DFT results

At the r²SCAN with HSE06 band edges level, Ge on P's site in InAlP2 in P-4m2 (remark: this method missed its lab check on levels) shows a zero phonon line (electron capture at charge 0) of 1.54 eV, a relaxation energy (electron capture at charge 0) of 0.25 eV, a mean phonon energy (electron capture at charge 0) of 30 meV, a lower bound on the Huang Rhys factor (electron capture at charge 0) of 8.5, a classical barrier to nonradiative capture (electron capture at charge 0) of 1.66 eV and an emission width at 300 K (electron capture at charge 0) of 0.28 eV.
According to DD-RSH-CAM, a substitutional Pd impurity at the Al site (PdAl) in Al7BN8 in Cm (ordered-alloy cell, site 4b, N coordination number 4, mean interatomic distance to these N atoms 1.90 Å) has a zero phonon line (electron capture at charge 0) of 3.31 eV, a relaxation energy (electron capture at charge 0) of 0.79 eV, a mean phonon energy (electron capture at charge 0) of 82 meV, a lower bound on the Huang Rhys factor (electron capture at charge 0) of 9.5, a classical barrier to nonradiative capture (electron capture at charge 0) of 2.02 eV and an emission peak if radiative (electron capture at charge 0) of 2.52 eV.
According to r²SCAN+rVV10 with HSE06 band edges, a substitutional In impurity at the Ge site (InGe) in Ge4S3Se in P-1 (ordered compound, not a random alloy, Wyckoff site 2i, 3 × S at d_avg = 2.44 Å) (remark: this method missed its lab check on levels) has a zero phonon line (electron capture at charge 0) of 1.01 eV, a relaxation energy (electron capture at charge 0) of 0.23 eV, a mean phonon energy (electron capture at charge 0) of 26 meV, a lower bound on the Huang Rhys factor (electron capture at charge 0) of 8.6, a classical barrier to nonradiative capture (electron capture at charge 0) of 0.67 eV and an emission width at 300 K (electron capture at charge 0) of 0.27 eV.
According to HSE06, a substitutional Ag impurity at the Mo site (AgMo) in 2H-MoSe2 in P6_3/mmc (remark: a charge may not be stable) has a zero phonon line (hole capture at charge -2) of 1.15 eV, a relaxation energy (hole capture at charge -2) of 0.10 eV, a mean phonon energy (hole capture at charge -2) of 22 meV, a lower bound on the Huang Rhys factor (hole capture at charge -2) of 4.5, a classical barrier to nonradiative capture (hole capture at charge -2) of 2.83 eV and an emission peak if radiative (hole capture at charge -2) of 1.05 eV.